Within GGA-PBEsol, Ag4In2Sn [R-3m] is found to have a N(E) within ~0.2 eV of EF of 0.347 states/eV per atom. Within HSE, Sn₂Ba₃O₇ [Cmmm] (-2.4% (100) biaxial strain) is found to have a theoretical E_gap of 3.6 eV. Within HSE06+D3, C10H10O4Te2 [P-1] (at 1 GPa) is found to have a theoretical direct gap Eg,dir of 3.628 eV and a direction-averaged hole mass mh (harmonic mean) of 1.075 m₀. Within GGA-PBEsol, CoMgO₂ [P4/mmm] (remark: not the ground state) is found to have a theoretical E_gap of 0.0 eV. PbHf₂ [I4/mcm] was studied in HSE, where its cell volume per atom equals 23 Å^3/atom. Within TPSS, V₂Se [P4/nmm] (ε_[001] = +0.8%, uniaxial) is found to have a theoretical E_gap of 0.0 eV. Within GFN1-xTB (tight binding), Sn₆SiC [P3m1] is found to have a cell volume per atom of 26 Å^3/atom. Cu₃Pd₄Ta₂ [C2/m] was studied in GGA-PBEsol, where its N(E) within ~0.2 eV of EF equals 0.279 states/eV per atom. Within HSE, Mn₂AgSbTe₄ [I4̄2m] (remark: not the ground state) is found to have a direction-averaged hole mass mh (harmonic mean) of 0.728 m₀ and a maximum local spin moment of 4.653 μ_B. W2TiO6 [P-6m2] was studied in DFT-LDA, where its N(E) within ~0.2 eV of EF equals 0.215 states/eV per atom. Within rVV10, C₁₇H₁₀FN₃O₂ [P1̄] (under 1.5 GPa pressure) is found to have a longest F–neighbour distance in the first coordination sphere of 1.379 Å and a (V − V0)/V0 of -7.497 %. In₆S₂Se₂Te₅ [C2/m] (fixed Sb₆S₂Se₂Te₅ cell) was studied in rev-vdW-DF2, where its N(E) within ~0.4 eV of EF equals 0.309 states/eV per atom.